Calculations on cubic boron arsenide (space group F-43m, #216) (under uniaxial compression along [100], all other stress components relaxed) with RPBE (remark: not checked against measurements) yield a first-peak true compressive stress of the perfect crystal of 30.1 GPa and a compressive strain (L<sub>0</sub> − L)/L<sub>0</sub> at the stress peak of 24 %.
Calculations on cubic scandium trialuminide (space group Pm-3m, #221) (L12, [111] uniaxial compression, all other stresses zero) with RPBE (remark: not checked against measurements; in r2SCAN an instability sets in before the peak) yield a first-peak true compressive stress of the perfect crystal of 37.6 GPa and a compressive strain (L<sub>0</sub> − L)/L<sub>0</sub> at the stress peak of 19 %.
Calculations on tetragonal niobium trialuminide (space group I4/mmm, #139) (D0₂₂, compression along [100] with every stress except the axial one relaxed) with PBEsol (remark: not checked against measurements; in r2SCAN an instability sets in before the peak) yield a first-peak true compressive stress of the perfect crystal of 22.0 GPa and a compressive strain (L<sub>0</sub> − L)/L<sub>0</sub> at the stress peak of 12 %.
With r2SCAN, we obtain for hexagonal tungsten carbide (space group P-6m2, #187) (structure type WC, compressive load ∥ [0001], other σ<sub>ij</sub> = 0) (remark: not checked against measurements) a first-peak true compressive stress of the perfect crystal of 237.3 GPa, a compressive strain (L<sub>0</sub> − L)/L<sub>0</sub> at the stress peak of 18 % and a normalised ideal strength σ<sub>id</sub>/E of 0.254.